{"compound": "low-density non-crystalline InGaZnO4 (mass density 5.24 g/cm³)", "system": "Zn atom (neighbours O at 1.90, 1.95 and 2.06 Å; H at 1.64 Å; nearest metal Zn at 2.82 Å; 1.64 Å from the defect) at an O vacancy holding one H (charge 0; as H on metal; the missing O was bonded to 1 Ga and 2 Zn; nearest metals Ga at 1.8 Å, Zn at 1.9 Å, Zn at 2.1 Å, Zn at 2.8 Å and Zn at 3.8 Å)", "method": "r²SCAN", "remark": "a learned potential made the glass; it may ionize in a larger cell; this form is never the stable one in HSE06", "s-projected atomic spin population (PAW sphere) [electrons]": 0.008, "p-orbital spin population in the atom's PAW sphere [electrons]": 0.011, "d-orbital spin population in the atom's PAW sphere [electrons]": 0.008}